Computed values

[DD-r²SCANH with spin-orbit coupling] wurtzite-derived Zn₂PN₃: E_g^dir − E_g (DD-r2SCANH) = 0.80 eV
[DD-r²SCANH with spin-orbit coupling] Mg2NbN3 (space group Cmc21): E_g^dir − E_g (DD-r2SCANH) = 0.16 eV